First-principles data

| Crystal | System | Method | Remark | Result |
|---|---|---|---|---|
| vitreous La2Si2O7 | reaction La-O + H2 → La-H + H-O of one molecule with one La-O bond, at one 2.64 Å bond picked as typical, with the attacked La bonded to 8 O, and the leaving O to 1 Si and 3 La at angles of 94°, 98° and 113° to the bond, in the product | r2SCAN+rVV10 | a learned potential made the glass; other bonds change too; the attacked bond doesn't fully break | separation between the La under attack and the departing O 2.78 Å; distance between the attacked La and the attacking H of the molecule 2.37 Å; internuclear distance r between the attacking and transferred H atoms of the molecule 3.73 Å; internuclear distance r from the migrating H to the leaving-group O 1.03 Å |
| amorphous LaAlO3 | reaction La-O + CH3OH → La-OCH3 + H-O of one molecule with one La-O bond, at one 2.68 Å bond picked as typical, with the attacked La bonded to 6 O, and the leaving O to 1 Al and 3 La at angles of 92°, 100° and 141° to the bond, in the product | r2SCAN+rVV10 | a learned potential made the glass; other bonds change too; the attacked bond doesn't fully break | separation between the La under attack and the departing O 2.75 Å; separation between the La under attack and the incoming molecule's O 2.89 Å; distance d(O–H) between the molecule's O and the H being transferred 3.19 Å; internuclear distance r from the migrating H to the leaving-group O 0.99 Å |